When holes in the valence band of Sr₂CrN₃ (space group P1̄) is calculated with r2SCAN + spin-orbit coupling (remark: The undoped crystal's own electrons and holes change the coefficient by 10 μV/K or more up to 10¹⁸ per cm³ at 600 K and up to 10¹⁹ at 900 K, and the second set's often at heavier doping and lower temperature too. Those values, of which some even have their sign reversed, hang on the gap, and on giving electrons and holes the same relaxation time. r2SCAN usually makes a gap too narrow. HSE06 gives these bands a gap of 1.94 eV), the Seebeck coefficient α for a doping density of 1e+18/cm³ at 600 K is 717 μV/K, the Seebeck coefficient α for a doping density of 1e+19/cm³ at 600 K is 574 μV/K, the Seebeck coefficient α for a doping density of 1e+20/cm³ at 600 K is 375 μV/K and the Seebeck coefficient α for a doping density of 1e+21/cm³ at 600 K is 172 μV/K. When CdZn4O5 (space group I-4m2) (at 300 K) is calculated with r²SCAN, the lattice thermal conductivity (kL) is 15 W/(m·K), the lattice thermal conductivity κ_pure of isotopically pure material is 16 W/(m·K), the lattice thermal conductivity κL for 100 nm grains is 9.9 W/(m·K), the lattice heat diffusivity is 5.6 mm²/s, the CV is 2.67 MJ/(m³ K) and the heat-capacity-weighted anharmonic linewidth (% of frequency) is 0.95. We ran r²SCAN on ScInS₂ (space group R3m) (remark: without LO-TO splitting) and found that its top zone-centre optical mode is 314 1/cm. We ran HSE06 on LiGeTaO₅ (space group P2₁/c) and found that its electronic dielectric constant is 3.46, its refractive index is 1.86, its birefringence is 0.094, its optical reflectivity at photon energies below Eg is 0.090 and its electronic contribution to the polarizability is 10.8 Å³ per formula unit.